r2SCAN run on MoSi35C36 in P3m1 finished: shear modulus = 189 GPa, Young's modulus of elasticity = 444 GPa
r²SCAN+U run on Cr8Hf7RuF48 in P-1 finished: shear modulus = 18 GPa, Young's modulus of elasticity = 38 GPa
r2SCAN run on Nd2RhGe3 in Pmm2 finished: shear modulus = 40 GPa, Young's modulus of elasticity = 105 GPa
r²SCAN+rVV10 run on NaPr3Te4 in Pm-3m finished: shear modulus = 29 GPa, Young's modulus of elasticity = 74 GPa
r²SCAN+rVV10 run on ScSiI in P-3m1 finished: shear modulus = 16 GPa, Young's modulus of elasticity = 42 GPa
r²SCAN+rVV10 run on ScNb3(PO4)6 in R3 finished: shear modulus = 36 GPa, Young's modulus of elasticity = 90 GPa
r2SCAN run on ScPd6Si4 in P-6m2 finished: shear modulus = 55 GPa, Young's modulus of elasticity = 150 GPa
r2SCAN run on PtPbSb in P2/m finished: shear modulus = 29 GPa, Young's modulus of elasticity = 77 GPa
r2SCAN run on Ba3Ga2O6 in I4/mmm finished: shear modulus = 49 GPa, Young's modulus of elasticity = 128 GPa
r2SCAN run on CaMg4Ga2 in Cmmm finished: shear modulus = 27 GPa, Young's modulus of elasticity = 67 GPa
r²SCAN+rVV10 run on pyrite-type CdS2 finished: shear modulus = 28 GPa, Young's modulus of elasticity = 73 GPa
r²SCAN+rVV10 run on KZr2Te6 in Immm finished: shear modulus = 21 GPa, Young's modulus of elasticity = 54 GPa